First-principles data

* MoSi2 [I4/mmm], free-standing 2.94 nm thick (110) film, 13 atomic layers, with 5.6 H atoms/nm² adsorbed in an ordered layer on the top face, 300 K, current along [1-10]: DFT-r2SCAN (remark: not checked against measurements) ballistic electrical conductance per unit transverse length 8.31 G₀/nm, conductance per unit cross-section in the ballistic limit 0.219 ×10¹⁵ S/m², specific ballistic conductance (G/A) divided by its bulk value 1.94, σ/σ_bulk in the constant relaxation time approximation with τ = τ_bulk 1.45, G_bal/G_bal,clean along the same crystal direction 1.03
* 4H-carborundum [P63mc], (F_i–Mg_Si) defect complex, 4H polytype, charge 0, spin 1/2, on the quasi-cubic site of Si, about Cs symmetry, nucleus: Si with 4 C at 1.86 to 1.93 Å and 1 Mg at 2.64 Å, 1.86 Å from the atom with the most spin: DFT-HSE06 (remark: the isotropic part lacks core polarization) weakest principal silicon-29 hyperfine coupling 25.9 MHz, median-magnitude eigenvalue of A(²⁹Si) 28.9 MHz, ²⁹Si principal hyperfine coupling constant of largest magnitude 30.4 MHz
* elemental silicon, (Mn_i–Au_Si) defect complex, charge -1, spin 5/2, about C3v symmetry, nucleus: Mn with 9 Si at 2.50 to 2.76 Å and 1 Au at 2.52 Å, part of the defect and with the most spin: PBEsol on HSE06 geometries (remark: not a gapped ground state in this method; sensitive to the k-mesh) site spin magnetisation (Voronoi-cell integration) 3.184 electrons
* α-cristobalite SiO2(101) with 4.9 single silanols per nm², band of the bend of OH bonded to Si (mixed with the Si-O stretch of OH bonded to Si; motion of the slab's own bonds; the higher in wavenumber of 2 such; 4 modes per cell) at the reacting site before the step O-SiMe3* + AlCl3 → O-AlCl2* + SiMe3Cl (earlier: SiMe3(NMe2) binds at O-H and loses NMe2 as HNMe2), 1.6 nm² cell: rev-vdW-DF2 (remark: such values missed their lab check in r2SCAN+rVV10) harmonic freq. (intensity-weighted avg.) 977 cm^-1
* InCl3···CH3CH2OH precursor complex on the gas-phase protolysis pathway to In(CH3CH2O)Cl2 + HCl, 2S+1 = 1: ωB97M-V//ωB97X-D3(BJ) (remark: not checked against measurements) H − H(separated reactants) at 298 K -99.6 kJ mol⁻¹
* porous organosilicate glass (SiCOH) with a CH3:Si ratio of 2:3 (Si27C18O45H54 model), reaction Si-O + H2S → Si-SH + H-O of one molecule with one Si-O bond, one representative site, d(Si–O) = 1.63 Å, ∠Si–O–Si = 143°, attacked Si bound to 3 O + 1 C, leaving O to 2 Si: rev-vdW-DF2 on r2SCAN+rVV10 geometries (remark: not checked against measurements; the glass is a bond-switching model) initial-state energy (molecule next to the bond) referenced to the free gas and the bare glass -0.34 eV
* adsorbate-free NiO(100), reaction Ni* + Htfac(g) → Ni(tfac)* + H* (on O) (tfac = trifluoroacetylacetonate) at a top Ni atom (originally bonded to 5 O), 1.38 nm² surface cell: rev-vdW-DF2//r2SCAN+rVV10 (remark: not checked against measurements) ΔE of ligand uptake -1.10 eV
* zinc monoselenide, point defect H_i, charge +1, atom: Zn with 3 Se at 2.37 Å, 2.1 Å from the defect: DFT-r2SCAN ground-state partial charge on zinc from Bader analysis 0.76 e, defect-induced change in the Bader charge on zinc -0.04 e
* In-Zn-O in the amorphous phase (In:Zn at. ratio 1:2), O atom (neighbours Zn at 1.93 Å (which has 4 O), Zn at 2.00 Å (3 O), In at 2.15 Å (5 O), Zn at 2.45 Å (6 O); 2.92 Å from the defect) at interstitial H (charge -1; as H on metal; nearest metals Zn at 1.6 Å, Zn at 1.8 Å, Zn at 2.5 Å, In at 2.9 Å and Zn at 3.3 Å): LAK on r2SCAN geometries (remark: such values missed their lab check; a learned potential made the glass; usually not the lowest form at this charge) ¹⁷O quadrupole coupling constant (C_Q) 2.54 MHz, quadrupolar asymmetry 0.32
* one Ne atom on free-standing monolayer 1H-MoS2 with a vacancy of one Mo and all its six S neighbours: rev-vdW-DF2 on r2SCAN+rVV10 geometries (remark: r2SCAN+rVV10 missed its lab check on the few such cases measured; the empty opening is metastable; partly strain, at r2SCAN+rVV10's lattice constant) energy at the top of the permeation barrier, measured from the gas-phase level 0.41 eV, diffusion barrier through the sheet, starting from the physisorption site 0.46 eV
* boron nitride [F-43m], (Mg_B–Mg_B) defect complex, charge -1, spin 1/2, about C2v symmetry, nucleus: B with 4 N at 1.46 to 1.60 Å, 1.46 Å from the atom with the most spin, mean of 2 alike: DFT-HSE06 (remark: in a test radical the isotropic part was over 25% off the all-electron value) A(¹¹B) principal value (smallest in magnitude) -15.2 MHz, principal ¹¹B hyperfine coupling constant with the second-largest absolute value -21.1 MHz, ¹¹B hyperfine tensor eigenvalue of largest magnitude -23.1 MHz, core polarisation term of the ¹¹B isotropic HFCC 2.34 MHz
* H at the Σ7 (321)[-111] symmetric tilt grain boundary in bcc W, interstitial, 5.32 solute atoms per nm²: LAK + Landauer transport (remark: the same calculation in r2SCAN missed its lab check on pure metals' clean boundaries; may not be converged) solute-induced increase in specific grain boundary resistance -0.040 fΩ m², ASR (area-specific resistance) 1.33 fΩ m², 1 − T̄ (T̄ = mean electron transmission probability) 49.2 %, conductance per area from the Landauer formula 0.3687 ×10¹⁵ S/m²
* hafnium(IV) silicate [I41/amd], (H_i–La_Hf) defect complex, energetically preferred configuration in each charge state: DFT-HSE06 (remark: the supercell may bias an open shell's anisotropy; not checked against measurements) ΔE_f (q = +2, E_F = E_VBM) at a hydrostatic volume change ΔV/V_0 = -1.5% 434 meV, ΔE_f (q = +2, E_F = E_VBM) at a hydrostatic volume change ΔV/V_0 = +1.5% -428 meV, E_form(ε_biax = -2%) − E_form(ε_biax = 0), (001) plane, q = +2, E_F = E_V 592 meV, E_form(ε_biax = +2%) − E_form(ε_biax = 0), (001) plane, q = +2, E_F = E_V -517 meV, formation enthalpy change of the defect in charge state +2 with uniaxial loading along [100] to -1% strain, preferred orientation, Fermi energy at the valence-band edge 119 meV, formation enthalpy change of the defect in charge state +2 with uniaxial loading along [100] to +1% strain, preferred orientation, Fermi energy at the valence-band edge -152 meV
* amorphous In-Ga-Zn oxide (In:Ga:Zn = 1:3:2), Zn atom (bonded to 4 O; 2.14 Å from the defect) at an O vacancy (charge +2; the missing O was bonded to 1 In, 1 Ga and 2 Zn; nearest metals Ga at 2.0 Å, Zn at 2.1 Å, Zn at 2.5 Å, In at 2.7 Å and Ga at 3.5 Å): LAK on r2SCAN geometries (remark: such values missed their lab check; a learned potential made the glass; includes a lasting rearrangement of the glass) C_Q(⁶⁷Zn) 30.2 MHz
* COOH* on Ru(0001) bearing 3.1 pre-adsorbed N,N′-dimethylacetamidinate (Me-amd) ligands per nm², 1.59 nm² cell, Me-amd: N,N'-dimethylacetamidinate: rev-vdW-DF2 (remark: this method missed its lab check on clean surfaces; the clean surface's cell may differ in width) adsorption energy difference from the bare surface (positive if weaker) 0.20 eV
* fluorinated α-Al2O3(0001), with 15.3 F per nm², ligand transfer F* + TaCl5 → Cl* + TaFCl4, which hands Cl to a top Al atom (originally bonded to 3 O and 3 F), 1.37 nm² cell: HSE06-D3(BJ)//r2SCAN+rVV10 (remark: not checked against measurements; a surface atom is also pulled from its site) reaction energy from the separated reactants to the adsorbed products, before desorption 1.63 eV
* (0001)-oriented wurtzite AlN between shorted (111)-oriented platinum electrodes, 8 cation planes thick, fcc Pt strained to fit the film, abrupt single-domain model, with 1/3 N removed for each outermost cation at its top interface, polarized toward the top interface, planes counted from the interface that the polarization points away from: r2SCAN+rVV10 (remark: not checked against measurements; an electrode reconstructed) layer-averaged cation Bader charge (cation layer 7) 2.35 e, layer-averaged cation Bader charge (cation layer 8) 2.26 e
* cobalt metal [P63/mmc], freestanding 1.19-nm-thick (0001)-oriented thin film, 6 atomic layers thick, top surface covered by an ordered fluorine overlayer at 9.6 atoms nm⁻², T = 300 K, current ∥ [11-20]: RPBE on rescaled PBEsol geometries (remark: not checked against measurements; for the clean film: a lower magnetic state may have been missed) G_bal/G_bal,clean along the same crystal direction 0.763
* gallium mononitride, (V_N–S_N) defect complex, total magnetic moment 1 μB for q = +1 and 0 μB for q = 0: DD-r2SCAN (+1/0) level relative to the valence band maximum 2.79 eV, (+1/0) level's depth below the conduction band minimum 0.90 eV
* gas-phase dissociative ionization e⁻ + NbF5(OMe2) → NbF4(OMe2)⁺ + F + 2 e⁻: PBE0-D3(BJ)//ωB97X-D3(BJ) (remark: not checked against measurements) thermochemical onset at 0 K 12.22 eV
* bare (111)-oriented Ir, band of the bend of SiH bonded to Cl and two Ir (the higher in wavenumber of 2 such; one mode per cell) at the reacting site before the step SiH2Cl* → SiH2* + Cl* (earlier: SiH2Cl2 dissociates at its bond to Cl), cell area 1.0 nm²: DFT-PBEsol (remark: such values missed their lab check in r2SCAN+rVV10; one H had left the Si atom beforehand, which the equation doesn't show) wave number (harmonic) 703 cm^-1
* Al [Fm-3m], randomly placed As atoms on Al sites, 2.9 per 100 lattice sites: r2SCAN on PBEsol geometries Fermi-level DOS per atom 0.38 states/(eV atom)
* adsorbed Co(PF3)4 on Co/Si-terminated CoSi2(110): r2SCAN+rVV10//rev-vdW-DF2 (remark: the same calculation in rev-vdW-DF2 missed its lab check; some starts fell apart, so it may be short-lived) formation energy referenced to solid Co and gas-phase HF, PH3 and H2 -8.41 eV
* all-amorphous HfO2-on-InGaZn4O7 stack, O atom (bonded to 1 Ga at 1.95 Å, 1 Zn at 2.09 Å and 2 Hf at 2.24 to 2.27 Å; 2.8 Å from the defect's centre; 0.3 Å into the amorphous HfO2 from the interface) at a Zn vacancy with added H (charge +2; spin moment 1 μB; 2.5 Å into the amorphous InGaZn4O7 from the interface) in a stack: r2SCAN ΔSCF on HSE06 geometries (remark: atoms' shifts narrowly missed their lab check; one small model of the interface; the mean of any spin-split line; includes a wider rearrangement of the stack; atoms move off their sites; the passivant doesn't stay bonded at the defect) O 1s XPS peak shift toward higher binding energy from the average position inside the amorphous HfO2 before the defect is introduced 0.55 eV